Computed values

| Formula | Symmetry | Case | Theory | Work function [eV] | measured |
|---|---|---|---|---|---|
| RhCuAl2 | Fm-3m | (331) face | r2SCAN | 4.61 | - |
| Mg5Tl2Ga | I4/mcm | (321) face | r2SCAN | 3.81 | - |
| ZrTe2S | P2_1/m | (10-2) face | r²SCAN+D4 | 4.47 | - |
| HfNb2Cu | P4/nmm | (110) surface | r2SCAN | 4.47 | - |
| alpha-WB | I41/amd | (110) surface | r2SCAN | 4.72 | - |
| Hf4GeN3 | P6_3/mmc | (10-10) face | r²SCAN+rVV10 | 3.09 | - |
| Ba2BiCdO6 | I4/m | (101) face | r2SCAN | 4.29 | - |
| rocksalt PaC | - | (100) face | r2SCAN | 2.03 | - |
| Mg5Ga3 | I4/mcm | (211) surface | r2SCAN | 3.91 | - |
| MoGeSi | P3_212 | (11-21) face | r2SCAN | 4.43 | - |
| As3N | R-3m | (0001) surface | r²SCAN+rVV10 | 4.53 | - |
| MgRuN2 | Pna2_1 | (100) face | r2SCAN | 3.71 | - |
| PdScO2 | R-3m | (01-12) face | PBEsol | 4.65 | - |
| Cs2Au3Zn3 | R-3m | (01-18) face | r2SCAN | 2.67 | - |
| Li2Ti5N7 | C2/m | (10-2) face | r2SCAN | 3.44 | - |
| MoN | Pm-3m | (310) surface | r2SCAN | 4.04 | MoN (phase not stated): work function = 5.33 eV (capacitor top electrode material) |
| Ta2W3Si10 | I4/mmm | (110) face | r2SCAN | 4.18 | - |
| Hf3BeB5 | P-62m | (30-32) face | PBEsol | 4.01 | - |
| Ca2InPb | Fm-3m | (111) surface | r2SCAN | 3.46 | - |
| TaIrGe | F-43m | (110) surface | r2SCAN | 4.46 | - |
| Mg6Au3Sn | P4/mmm | (001) face | PBEsol | 4.27 | - |
| YZnSn | P6_3/mmc | (10-14) face | PBEsol | 4.10 | - |
| La5Pb2Ge2 | Cmce | (201) surface | r2SCAN | 3.31 | - |
| OsSi7 | R-3 | (12-32) face | r2SCAN | 4.71 | - |